Task: estimate the r²SCAN result for Y3CeLi4Se8 (R-3m).
Answer: effective mass of electrons 0.57 m_0

Task: estimate the r²SCAN result for 119Sn Mössbauer spectroscopy of SnMgPr (I4/mmm).
Answer: isomer shift at Sn nuclei (CaSnO3 or SnO2 standard) 1.91 mm/s, quadrupole splitting ΔEQ of Sn -0.57 mm/s, main component Vzz of the EFG tensor at Sn 6.88 ×10²¹ V/m² and EFG asymmetry parameter η at the Sn site 0.00